Within PET-OMAD-S (machine-learned potential), SrPt2AlGe (space group P4/nmm, tetragonal) is found to have a C11 of 134.7 GPa, a C12 of 61.71 GPa, a C13 of 97.38 GPa, a C33 of 151.3 GPa and a C44 of 46.23 GPa.
Within DFT-PBEsol, MoPtPdCu (space group F-43m, cubic) (remark: doubtful: the cell is unstable against strain in DFT) is found to have a C11 of 168.6 GPa, a C12 of 270.5 GPa and a C44 of 76.04 GPa.
Within DFT-PBEsol, Zn4NiAuGa2 (space group P4/mmm, tetragonal) (remark: doubtful: the cell is unstable against strain in DFT) is found to have a C11 of 117.8 GPa, a C12 of 86.48 GPa, a C13 of 77.84 GPa, a C33 of 259.4 GPa and a C44 of 40.97 GPa.
Within SevenNet-l3i5 (machine-learned potential), SnGeC4 (space group P-3m1, trigonal) is found to have a C11 of 417.2 GPa, a C12 of 178.0 GPa, a C13 of 4.45 GPa, a C33 of 42.54 GPa and a C44 of -13.61 GPa.
CrPtGa (space group P3m1, trigonal) was studied in DFT-PBEsol (remark: doubtful: the cell is unstable against strain in DFT), where its C11 equals 235.2 GPa, its C12 equals 163.7 GPa, its C13 equals 102.4 GPa, its C33 equals 265.2 GPa and its C44 equals 0.16 GPa.
Within DFT-PBEsol, Pd4SnSb (space group P4mm, tetragonal) (remark: doubtful: the cell is unstable against strain in DFT) is found to have a C11 of 163.8 GPa, a C12 of 139.7 GPa, a C13 of 122.5 GPa, a C33 of 239.7 GPa and a C44 of -92.40 GPa.
BaZrIrAl (space group F-43m, cubic) was studied in DFT (LDA) (remark: doubtful: the cell is unstable against strain in DFT), where its C11 equals 156.8 GPa, its C12 equals 94.98 GPa and its C44 equals -17.05 GPa.
W2AuAl (space group I4/mmm) was studied in MACE-MPA-0 (machine-learned potential), where its C11 equals 300.9 GPa, its C12 equals 322.2 GPa, its C13 equals 179.3 GPa, its C33 equals 348.1 GPa and its C44 equals 87.14 GPa.
Within PET-OMAD-S (machine-learned potential), RbCl3 (space group R-3m, rhombohedral) (on the lattice of KCl3) is found to have a C11 of 16.97 GPa, a C12 of 19.34 GPa, a C13 of 16.45 GPa, a C33 of 20.89 GPa and a C44 of -3.63 GPa.
Within SevenNet-0 (machine-learned potential), MnIr2Si (space group Fm-3m, cubic) (remark: doubtful: the cell is unstable against strain in DFT) is found to have a C11 of 306.2 GPa, a C12 of 283.9 GPa and a C44 of -49.73 GPa.
Hg4BeSe2Te3 (space group R3m) was studied in MACE-MPA-0 (machine-learned potential), where its C11 equals 36.62 GPa, its C12 equals 53.27 GPa, its C13 equals 25.56 GPa, its C33 equals 83.72 GPa and its C44 equals 13.37 GPa.
SrZrN2 (space group I-42d, tetragonal) was studied in DFT-PBEsol (remark: doubtful: the cell is unstable against strain in DFT), where its C11 equals 210.9 GPa, its C12 equals 67.04 GPa, its C13 equals 78.27 GPa, its C33 equals 67.80 GPa and its C44 equals 47.94 GPa.
Sb3S4 (space group R-3m, rhombohedral) was studied in DFT (LDA) (remark: doubtful: the cell is unstable against strain in DFT), where its C11 equals 67.97 GPa, its C12 equals 78.73 GPa, its C13 equals 37.00 GPa, its C33 equals 48.00 GPa and its C44 equals 24.70 GPa.
Within PET-OMat-S (machine-learned potential), SnCd2HgS4 (space group I-42m) is found to have a C11 of 55.14 GPa, a C12 of 42.52 GPa, a C13 of 43.20 GPa, a C33 of 55.40 GPa and a C44 of -5.91 GPa.
FeCoIn (space group I4mm, tetragonal) was studied in SevenNet-0 (machine-learned potential) (remark: doubtful: it relaxed to a cell whose proportions differ from the given one's by over 8%), where its C11 equals 126.7 GPa, its C12 equals 129.4 GPa, its C13 equals 109.1 GPa, its C33 equals 193.0 GPa and its C44 equals 43.89 GPa.
Cs3In3As2 (space group R-3m) was studied in PET-MAD-S 1.6 (machine-learned potential), where its C11 equals 34.66 GPa, its C12 equals 26.18 GPa, its C13 equals 12.63 GPa, its C33 equals 39.45 GPa and its C44 equals -0.25 GPa.
Zr2Pt6B (space group Fm-3m, cubic) was studied in DFT-r2SCAN (remark: doubtful: the cell is unstable against strain in DFT), where its C11 equals 265.6 GPa, its C12 equals 208.3 GPa and its C44 equals -289.2 GPa.
NaMg4PAs2 (space group P4/mmm, tetragonal) was studied in DFT-PBEsol (remark: doubtful: the cell is unstable against strain in DFT), where its C11 equals 88.33 GPa, its C12 equals 15.19 GPa, its C13 equals 8.54 GPa, its C33 equals 51.57 GPa and its C44 equals -14.19 GPa.
Within DFT-PBEsol, PtIn3 (space group I4/mmm) (remark: doubtful: the cell is unstable against strain in DFT) is found to have a C11 of 80.58 GPa, a C12 of 96.55 GPa, a C13 of 72.89 GPa, a C33 of 116.5 GPa and a C44 of -15.81 GPa.
Heusler MnRu2Sb was studied in SevenNet-0 (machine-learned potential), where its C11 equals 233.5 GPa, its C12 equals 187.6 GPa and its C44 equals -11.34 GPa.
Within DFT-r2SCAN, Zr2MnIn (space group P4/mmm) is found to have a C11 of 218.0 GPa, a C12 of 63.24 GPa, a C13 of 106.2 GPa, a C33 of 145.2 GPa, a VRH Poisson's ratio of 0.334 and a polycrystalline longitudinal elastic wave velocity vl of 4.951 km s⁻¹.
Within PET-OMat-S (machine-learned potential), Ti2Mo2AgCu3 (space group P4mm) is found to have a C11 of 143.7 GPa, a C12 of 176.9 GPa, a C13 of 103.4 GPa, a C33 of 222.2 GPa and a C44 of -4.56 GPa.
Within DFT-PBEsol, MgCdY6Sn4 (space group P4/mmm, tetragonal) (remark: doubtful: the cell is unstable against strain in DFT) is found to have a C11 of 43.14 GPa, a C12 of 83.37 GPa, a C13 of 56.88 GPa, a C33 of 75.92 GPa and a C44 of 4.23 GPa.
Within SevenNet-0 (machine-learned potential), V6MnRu (space group P4/mmm, tetragonal) is found to have a C11 of 190.6 GPa, a C12 of 219.4 GPa, a C13 of 191.9 GPa, a C33 of 260.3 GPa and a C44 of -13.60 GPa.
Within DFT-r2SCAN, FeGe2 (space group P4/mmm, tetragonal) (spins ferromagnetic) (remark: doubtful) is found to have a C11 of 89.83 GPa, a C12 of 145.8 GPa, a C13 of 26.19 GPa, a C33 of 188.8 GPa and a C44 of 57.78 GPa.
Within DFT-PBEsol, BiAsS4 (space group I-4, tetragonal) (remark: doubtful: the cell is unstable against strain in DFT) is found to have a C11 of 50.00 GPa, a C12 of 36.39 GPa, a C13 of 18.87 GPa, a C33 of 23.10 GPa, a C44 of 8.29 GPa and a shear modulus (VRH average) of 9.47 GPa.
Within SevenNet-l3i5 (machine-learned potential), Co2Pd2SbAs (space group P4mm, tetragonal) is found to have a C11 of 184.1 GPa, a C12 of 126.8 GPa, a C13 of 133.2 GPa, a C33 of 237.6 GPa and a C44 of -9.13 GPa.
Mg2SiO4 (space group I4/mmm, tetragonal) was studied in DFT-PBEsol, where its C11 equals 313.1 GPa, its C12 equals 105.1 GPa, its C13 equals 145.9 GPa and its C33 equals 343.4 GPa.
Zr3Ir (space group Pm-3n, cubic) was studied in MACE-MPA-0 (machine-learned potential) (remark: doubtful: the cell is unstable against strain in DFT), where its C11 equals 181.1 GPa, its C12 equals 122.9 GPa and its C44 equals -11.90 GPa.
Within SevenNet-l3i5 (machine-learned potential), Ni3Sn (space group Fm-3m) (remark: doubtful: the cell is unstable against strain in DFT) is found to have a C11 of 141.9 GPa, a C12 of 175.2 GPa and a C44 of 81.74 GPa.
Pd4NiCuGa2 (space group P4/mmm, tetragonal) was studied in DFT-PBEsol (remark: doubtful: the cell is unstable against strain in DFT), where its C11 equals 306.5 GPa, its C12 equals 85.73 GPa, its C13 equals 165.4 GPa, its C33 equals 254.6 GPa and its C44 equals 90.45 GPa.
La4In3 (space group R-3, rhombohedral) was studied in PET-MAD-S 1.6 (machine-learned potential), where its C11 equals 52.80 GPa, its C12 equals 41.67 GPa, its C13 equals 31.90 GPa, its C33 equals 62.18 GPa and its C44 equals -4.86 GPa.